According to r²SCAN ΔSCF, an O atom (neighbours Zn at 1.99 Å (which has 4 O), In at 2.17 Å (5 O), In at 2.28 Å (6 O), In at 2.38 Å (6 O); 2.6 Å from the defect) at an O vacancy (charge +2; the missing O was bonded to 3 In; nearest metals In at 2.4 Å, In at 2.6 Å, In at 2.9 Å, In at 2.9 Å and Zn at 3.2 Å) in non-crystalline In–Ga–Zn oxide with [In]:[Ga]:[Zn] = 10:1:1 (remark: not checked against measurements; a learned potential made the glass; without the cell's charged background, about 0.2 eV higher per unit of positive charge) has an O 1s BE shift vs. mean O BE of the defect-free film of 0.45 eV.
At the LAK ΔSCF on r²SCAN geometries level, an O atom (neighbours In at 2.06 Å (which has 5 O), In at 2.13 Å (4 O), In at 2.25 Å (6 O), In at 2.38 Å (5 O); 2.56 Å from the defect) at interstitial H (charge -1; as H on metal; nearest metals In at 1.9 Å, In at 2.0 Å, Ga at 3.2 Å, Ga at 3.3 Å and In at 3.3 Å) in non-crystalline In–Ga–Zn oxide with [In]:[Ga]:[Zn] = 2:1:1 (remark: not checked against measurements; a learned potential made the glass; usually not the lowest form at this charge; without the cell's charged background, about 0.2 eV higher per unit of positive charge) shows an O 1s BE shift vs. mean O BE of the defect-free film of -0.08 eV.
At the LAK ΔSCF on r²SCAN geometries level, an O atom (neighbours Ga at 1.83 Å (which has 4 O), Ga at 1.87 Å (4 O), Zn at 1.97 Å (4 O); 2.55 Å from the defect) at an O vacancy holding one H (charge +1; as H on metal; the missing O was bonded to 3 Ga and 1 Zn; nearest metals Ga at 1.8 Å, Ga at 2.2 Å, Ga at 2.3 Å, Zn at 2.3 Å and Ga at 2.9 Å) in amorphous In-Ga-Zn oxide (In:Ga:Zn = 1:3:2) (remark: not checked against measurements; a learned potential made the glass; without the cell's charged background, about 0.2 eV higher per unit of positive charge) shows an O 1s BE shift vs. mean O BE of the defect-free film of 0.43 eV.
According to PBEsol ΔSCF on r²SCAN+rVV10 geometries, an O atom (bonded to C, and to Ti of the surface; accepting an H bond from O) of intact adsorbed hexafluoroacetylacetone (enol) on bare TiN (100) substrate (adsorbate coverage of 0.86 per nm²) (remark: not checked against measurements; at best metastable, as a reacted form is lower) has a core-level O 1s binding-energy shift (relative to O bonded to C in gaseous Hhfac, after adding the adsorbate-free surface's work function) of -4.49 eV.
At the PBEsol ΔSCF on HSE06 geometries level, an O atom (bonded to 2 Si at 1.63 to 1.64 Å with an angle of 134°; 5.4 Å from the defect's centre; 3.6 Å into the amorphous SiO2 from the interface) at an O vacancy (charge 0; 0.5 Å into the monoclinic HfO2 from the interface) in a stack of m-phase HfO2(001) on an amorphous SiO2 layer (remark: atoms' shifts narrowly missed their lab check; one small model of the interface; includes this model's interface dipole) shows an O 1s core-level shift (CLS) referenced to the mean binding energy within the m-HfO2 in the absence of the defect of 1.58 eV, an initial-state contribution to the O 1s core-level shift relative to the average line inside defect-free monoclinic HfO2 of 0.07 eV and a final-state component of the O 1s CLS vs. the mean line in the interior of pristine m-HfO2 of 1.51 eV.
According to PBEsol ΔSCF on r²SCAN geometries, a silver substitutional on hafnium in monoclinic hafnia (P21/c, no. 14) (charge -1, atom: O with 1 Ag at 1.96 Å and 2 Hf at 2.03 to 2.16 Å, 2.0 Å from the defect) (remark: such values missed their lab check) has an O 1s core-level shift relative to the same site in the perfect crystal of -0.25 eV and an O 1s core-level shift with respect to the site-averaged pristine bulk value of -0.48 eV.
At the HSE06 ΔSCF on r²SCAN geometries level, an O atom (neighbours Ga at 1.89 Å (which has 4 O), In at 2.12 Å (5 O), In at 2.35 Å (7 O), In at 2.48 Å (6 O); 2.51 Å from the defect) at interstitial H (charge -1; as H on metal; nearest metals In at 1.8 Å, In at 1.9 Å, Ga at 2.8 Å, Ga at 3.2 Å and In at 3.5 Å) in amorphous In-Ga-O with In:Ga = 3:1 (remark: not checked against measurements; a learned potential made the glass; usually not the lowest form at this charge; without the cell's charged background, about 0.2 eV higher per unit of positive charge) shows an O 1s BE shift vs. mean O BE of the defect-free film of -0.15 eV.
At the HSE06 ΔSCF on r²SCAN geometries level, an O atom (neighbours Ga at 1.87 Å (which has 3 O), Zn at 2.04 Å (4 O), In at 2.18 Å (5 O), In at 2.29 Å (6 O); 3.25 Å from the defect) at an O vacancy (charge 0; the missing O was bonded to 1 In and 2 Ga; nearest metals Ga at 1.7 Å, In at 2.0 Å, Ga at 2.1 Å, Ga at 3.0 Å and Zn at 3.3 Å) in amorphous InGaZnO4 (cooled at 270 K/ps) (remark: not checked against measurements; a learned potential made the glass) shows an O 1s BE shift vs. mean O BE of the defect-free film of -0.53 eV.